Computed values

According to PET-OMat-S (machine-learned potential), wurtzite-derived Mg2SbN3 in Cmc21 has a V/N of 13.9 A^3/atom.
At the PET-OMat-S (machine-learned potential) level, ZrTiMn2Co2 in Imm2 (1 + 1 superlattice) shows a GH of 53.55 GPa, a modulus of elasticity (Hill average) of 142.4 GPa, a maximum zone-centre vibrational frequency of the computational cell of 334.2 cm-1, a Poisson's ratio νH in the Hill approximation of 0.329, a longitudinal acoustic velocity (polycrystalline average) of 5.271 km/s and a speed of sound (shear waves, polycrystal) of 2.660 km/s.
According to DFT-r2SCAN, PdPt2NiSiGe in #156 (superlattice with a 4 + 4 repeat) has a calculated VBM–CBM gap of 0.00 eV.
According to DFT-PBEsol, Ag4Pb2Se3S3 in Cm (2 + 2 superlattice) has a mean separation ⟨d⟩ between sulfur and its 4 closest neighbors of 2.526 Å and a mean separation ⟨d⟩ between selenium and its 4 closest neighbors of 2.626 Å.
At the DFT-r2SCAN level, Cr3Sn in #223 shows a V/N of 13.5 A^3/atom.
At the DFT-r2SCAN level, Hf4GaSn in Pbcm (2 + 2 superlattice) shows an electronic density of states near the Fermi level (within about 0.4 eV) of 0.685 states/eV per atom.
According to DFT-r2SCAN, scandium antimonide in #194 has a calculated VBM–CBM gap of 0.00 eV.
At the r2SCAN+D3(BJ)-ATM+SOC level, ordered Mo1.5W1.5Si in #155 (superlattice with a 1 + 1 repeat) shows a calculated VBM–CBM gap of 0.00 eV.
At the DFT-r2SCAN level, CrFeIrPt in #25 (superlattice with a 2 + 2 repeat) (remark: not the ground state) shows a heat of formation of -0.15 eV per atom.
At the DFT-r2SCAN level, Ti2ZnN in #166 shows a heat of formation of -1.15 eV per atom.
At the PET-OMAD-S (machine-learned potential) level, PtGe2 in Fm-3m shows a GH of 10.15 GPa, a modulus of elasticity (Hill average) of 29.65 GPa, a C11 of 141.6 GPa, a C12 of 117.8 GPa, a C44 of 9.11 GPa and a maximum zone-centre vibrational frequency of the computational cell of 169.7 cm-1.
According to DFT-r2SCAN, Sr2La2CoRh in #12 (superlattice with a 2 + 2 repeat) has a volumetric mass density of 5.223 g/cm3, a mean nearest-neighbour distance of 2.992 Å, an a of 24.21 Å, a lattice constant b of 3.987 Å, a c lattice constant of 8.101 Å and a β (conventional cell) of 90.48 °.
According to SevenNet-0+D3(BJ) (machine-learned potential), GaAlSeS in P3m1 has a bulk modulus B0 of 24 GPa.
At the DFT-r2SCAN level, ordered Mo0.5W0.5Ge2 in #65 (superlattice with a 1 + 1 repeat) shows a V/N of 15.1 A^3/atom.
At the DFT-r2SCAN level, Hf4ZnSn in P4/nmm (2 + 2 superlattice) shows an electronic density of states near the Fermi level (within about 0.4 eV) of 0.592 states/eV per atom.
At the LAK level, Ti2TaVN2 in #99 (remark: doubtful: it includes the strain energy of another functional's geometry) shows a heat of formation of -1.18 eV per atom.
At the PET-MAD-S 1.6 (machine-learned potential) level, TaNbAu8Ag2 in #123 (superlattice with a 1 + 1 repeat) shows a GH of 34.60 GPa, a modulus of elasticity (Hill average) of 95.16 GPa, a C11 of 184.8 GPa, a C12 of 103.4 GPa, a C13 of 103.0 GPa and a C33 of 157.6 GPa.
At the PBEsol+DMFT level, L12 Pd3Sn shows a largest screened d-shell local moment in the paramagnetic phase of 0.007 μB, a largest instantaneous d-electron local moment of 0.673 μB and a mass enhancement m*/m of 1.026.
At the DFT-PBEsol level, Y2Pt2NiPdIn2 in #156 (superlattice with a 1 + 1 repeat) shows a heat of formation of -0.81 eV per atom.
According to vdW-DF-cx, CaLaTeSe in #123 (superlattice with a 3 + 3 repeat) (remark: doubtful: it includes the strain energy of another functional's geometry) has a heat of formation of -1.84 eV per atom.
At the SevenNet-l3i5 (machine-learned potential) level, Zr2Mn2Zn6CuHg in #160 (superlattice with a 1 + 1 repeat) shows a C44 of 33.71 GPa, a Poisson's ratio νH in the Hill approximation of 0.325, a longitudinal acoustic velocity (polycrystalline average) of 4.151 km/s, a speed of sound (shear waves, polycrystal) of 2.114 km/s and a Debye temperature (elastic) of 278.4 K.
At the SevenNet-l3i5 (machine-learned potential) level, NaLaNiCuAs2 in #156 (superlattice with a 1 + 1 repeat) shows a bulk modulus B0 of 44 GPa.
According to MACE-MPA-0 (machine-learned potential), Nb2CrRh in P4/mmm has a heat of formation of -0.18 eV per atom.
According to DFT-r2SCAN, Zn4TeSSe2 in I-4 (1 + 1 superlattice) has a heat of formation of -0.78 eV per atom.